First-principles data

We ran HSE06 on M-type TaLuO₄ (-2.4% isotropic strain within the (001) plane) and found that its calculated smallest direct gap is 5.697 eV.

When ScBa₂O₃F in P4/nmm ([001] axis strained uniaxially by -1.6%) is calculated with HSE06, the calculated smallest direct gap is 5.314 eV, the ΔE vs. the undeformed cell is 1.364 meV per atom and the σ (uniaxial, tension positive) is -1.661 GPa.

When Zn₂PN₃ in Cmc2₁ ([100] axis strained uniaxially by +1%) is calculated with DD-RSH-CAM, the calculated smallest direct gap is 5.735 eV.

When Ba2Ga2TaNbO10 in P-1 (-1.2% biaxial strain in the (001) plane) is calculated with DD-r²SCANH+SOC, the calculated smallest direct gap is 5.775 eV.